DFT results

one-shot HSE06 on r2SCAN+rVV10 orbitals and geometries predicts that a free-standing (011) slab of polar orthorhombic (Pca21) ZrO2 with 8 cation layers (polar c direction, ε∥ = -1.5% (biaxial), each 37 Å² cell carrying 1 extra OH⁻ on its positive surface and 1 extra H⁺ on its negative surface) (remark: not checked against measurements; sensitive to the arrangement of H; the k-mesh can miss a band edge) has an electron affinity (from the bulk band edge, polarization's positive face) of 2.27 eV and an electron affinity (from the bulk band edge, polarization's negative face) of 1.39 eV.

PBE0-D3(BJ)//ωB97X-D3(BJ) gives the gas-phase dissociative ionization e⁻ + NiF(acac) → Ni(acac)⁺ + F + 2 e⁻ (acac: acetylacetonato) (remark: not checked against measurements) a thermochemical threshold energy at 0 K of 11.73 eV.